Calculated properties

* SmIr2Si2 (001) surface [I4/mmm]: RPBE activation barrier Ea for dissociating gaseous N2 on the surface, calculated with the RPBE functional 0.55 eV, RPBE activation energy for N2* dissociation 0.72 eV, transition-state energy ETS for dissociative adsorption of N2 with the RPBE functional 0.55 eV, non-dissociative N2 adsorption energy with the RPBE functional -0.17 eV, final-state energy EFS for N2 dissociation (adjacent fragments, RPBE) -2.11 eV
* LaGeSi (112) surface [I41md]: RPBE (remark: on the Si side of (112), nearest to Si) activation barrier Ea for dissociating gaseous N2 on the surface, calculated with the RPBE functional 1.21 eV
* LuCoSn (101) surface [Pnma]: RPBE (remark: on (101), nearest to Co) activation barrier Ea for dissociating gaseous N2 on the surface, calculated with the RPBE functional 0.72 eV, RPBE activation energy for N2* dissociation 1.74 eV, transition-state energy ETS for dissociative adsorption of N2 with the RPBE functional 0.72 eV, final-state energy EFS for N2 dissociation (adjacent fragments, RPBE) -0.38 eV
* MgRu2Sb [Fm-3m], (110) surface: RPBE (remark: on (110), nearest to Ru) activation barrier Ea for dissociating gaseous N2 on the surface, calculated with the RPBE functional 1.65 eV, RPBE activation energy for N2* dissociation 2.25 eV, transition-state energy ETS for dissociative adsorption of N2 with the RPBE functional 1.65 eV, final-state energy EFS for N2 dissociation (adjacent fragments, RPBE) 1.00 eV
* Gd2RuPd [Fm-3m], (110) surface: RPBE activation barrier Ea for dissociating gaseous N2 on the surface, calculated with the RPBE functional 0.64 eV, RPBE activation energy for N2* dissociation 1.42 eV, transition-state energy ETS for dissociative adsorption of N2 with the RPBE functional 0.64 eV, non-dissociative N2 adsorption energy with the RPBE functional -0.78 eV, final-state energy EFS for N2 dissociation (adjacent fragments, RPBE) 0.45 eV
* SmCo2B2 [I4/mmm], (001) surface: RPBE activation barrier Ea for dissociating gaseous N2 on the surface, calculated with the RPBE functional 0.99 eV, non-dissociative N2 adsorption energy with the RPBE functional -0.45 eV, final-state energy EFS for N2 dissociation (adjacent fragments, RPBE) -1.46 eV
* WIr2 (001) surface [Cmcm]: RPBE activation barrier Ea for dissociating gaseous N2 on the surface, calculated with the RPBE functional 1.18 eV, RPBE activation energy for N2* dissociation 1.62 eV, transition-state energy ETS for dissociative adsorption of N2 with the RPBE functional 1.18 eV, non-dissociative N2 adsorption energy with the RPBE functional -0.44 eV, final-state energy EFS for N2 dissociation (adjacent fragments, RPBE) -1.82 eV
* LaCuPb (10-12) surface [P63mc]: RPBE (remark: on the Cu side of (10−12), nearest to Cu) activation barrier Ea for dissociating gaseous N2 on the surface, calculated with the RPBE functional 0.75 eV, RPBE activation energy for N2* dissociation 1.05 eV, transition-state energy ETS for dissociative adsorption of N2 with the RPBE functional 0.75 eV
* Y2Os5B4 (010) surface [Fmmm]: RPBE activation barrier Ea for dissociating gaseous N2 on the surface, calculated with the RPBE functional 0.00 eV, RPBE activation energy for N2* dissociation 1.20 eV, transition-state energy ETS for dissociative adsorption of N2 with the RPBE functional -0.29 eV, non-dissociative N2 adsorption energy with the RPBE functional -1.49 eV, final-state energy EFS for N2 dissociation (adjacent fragments, RPBE) -2.47 eV
* TiTcP (11-21) surface [P-62m]: RPBE activation barrier Ea for dissociating gaseous N2 on the surface, calculated with the RPBE functional 0.68 eV, RPBE activation energy for N2* dissociation 0.91 eV, transition-state energy ETS for dissociative adsorption of N2 with the RPBE functional 0.68 eV, non-dissociative N2 adsorption energy with the RPBE functional -0.23 eV
* LaMn2Si2 (001) surface [I4/mmm]: RPBE activation barrier Ea for dissociating gaseous N2 on the surface, calculated with the RPBE functional 0.66 eV, RPBE activation energy for N2* dissociation 1.05 eV, transition-state energy ETS for dissociative adsorption of N2 with the RPBE functional 0.66 eV, non-dissociative N2 adsorption energy with the RPBE functional -0.39 eV, final-state energy EFS for N2 dissociation (adjacent fragments, RPBE) -0.99 eV
* ThRu2GeP (001) surface [I4mm]: RPBE (remark: on the Th side of (001), nearest to P and Th) activation barrier Ea for dissociating gaseous N2 on the surface, calculated with the RPBE functional 0.15 eV, RPBE activation energy for N2* dissociation 0.55 eV, transition-state energy ETS for dissociative adsorption of N2 with the RPBE functional 0.15 eV, final-state energy EFS for N2 dissociation (adjacent fragments, RPBE) -1.46 eV
* Ho2RuPt [Fm-3m], (110) surface: RPBE activation barrier Ea for dissociating gaseous N2 on the surface, calculated with the RPBE functional 0.67 eV, RPBE activation energy for N2* dissociation 1.57 eV, transition-state energy ETS for dissociative adsorption of N2 with the RPBE functional 0.67 eV, non-dissociative N2 adsorption energy with the RPBE functional -0.90 eV, final-state energy EFS for N2 dissociation (adjacent fragments, RPBE) -0.79 eV
* W7B2 (010) surface [Cmmm]: RPBE (remark: on (010), nearest to B and W) activation barrier Ea for dissociating gaseous N2 on the surface, calculated with the RPBE functional 1.49 eV
* LaNiIn (11-21) surface [P-62m]: RPBE (remark: on the LaNi side of (11−21), nearest to Ni) activation barrier Ea for dissociating gaseous N2 on the surface, calculated with the RPBE functional 0.71 eV, RPBE activation energy for N2* dissociation 1.15 eV, transition-state energy ETS for dissociative adsorption of N2 with the RPBE functional 0.71 eV, final-state energy EFS for N2 dissociation (adjacent fragments, RPBE) -0.50 eV
* ThCr2Si2-type NdIr2Si2 (001) surface: RPBE activation barrier Ea for dissociating gaseous N2 on the surface, calculated with the RPBE functional 0.85 eV, RPBE activation energy for N2* dissociation 0.97 eV, transition-state energy ETS for dissociative adsorption of N2 with the RPBE functional 0.85 eV, non-dissociative N2 adsorption energy with the RPBE functional -0.12 eV, final-state energy EFS for N2 dissociation (adjacent fragments, RPBE) -2.04 eV